Calculated properties

compound  symmetry  theory  mass-specific isochoric heat capacity at 298 K [J g⁻¹ K⁻¹]
magnesium selenite (MgSeO₃)  No. 62  r2SCAN meta-GGA  0.620
clinopyroxene FeNaGe₂O₆  -  r2SCAN+U  0.579
AuScGe  No. 216  r2SCAN meta-GGA  0.224
TbOCl  P4/nmm  r2SCAN meta-GGA  0.306
strontium tellurate (SrTeO₄)  No. 60  r2SCAN meta-GGA  0.404
manganese selenate (MnSeO₄)  No. 62  r2SCAN+U  0.561
CuGe₂P₃  No. 9  r2SCAN meta-GGA  0.433
Sr₂VO₇P  No. 8  r2SCAN meta-GGA  0.534